- monoclinic Br4 K2 Na1 Rb1 (P2/m): DFT (PBEsol) mean electron mass 0.36 electron masses
- rhombohedral Br6 In2 K1 Y1 (R3): DFT (r2SCAN) mean electron mass 1.59 electron masses
- monoclinic B1 In1 N4 Sc2 (Pm): AM05 mean electron mass 0.20 electron masses
- monoclinic Cs4 S4 Se1 Te1 (Cm): hybrid DFT (HSE06) mean electron mass 0.63 electron masses